DFT results

HfGeO4 in Cmmm was studied in SevenNet-0 (machine-learned potential), where its energy of formation equals -2.6 eV/atom.

Within HSE06 hybrid DFT, Fe2As in P4/nmm is found to have a density of states within about 0.4 eV of the Fermi level of 0.397 states/eV per atom, a spin polarisation near the Fermi level of -37.60 % and a largest spin moment on one atom of 3.203 μB. Experiment gives it an ordered moment of 2.05 μB (Cu2Sb type, for Fe, M(II) site).

ZnPdCu2 in P4/mmm was studied in SOGGA, where its calculated band gap equals 0.0 eV.

CdSiP2 in I-42d (+0.5% uniaxial strain along [100]) was studied in N12, where its volume equals 21 Å³/atom.

A15 V3Ga (+5.4% shear deformation between [110] and [001]) was studied in HISS (remark: doubtful: the cells may differ in a second way, such as a distortion that only some of them made, so their differences needn't come from the stated change), where its lowest optical phonon at the zone centre (negative if imaginary) equals 103.8 cm⁻¹.

Mo4S3Se3Te2 in P3m1 was studied in DFT-LDA, where its calculated band gap equals 0.0 eV.

K2BaMoWO8 in R3m was studied in TPSS (remark: doubtful: it includes the strain energy of another functional's geometry), where its energy of mixing from K2BaMo2O8 and K2BaW2O8 in the R-3m structure equals 0.113 meV/atom.

Within HSE06 hybrid DFT, Ta6Zn2GaAl3 in C2 is found to have a density of states within about 0.4 eV of the Fermi level of 0.294 states/eV per atom and an energy of mixing from Ta2ZnAl and Ta2GaAl in the Amm2 structure of -12.94 meV/atom.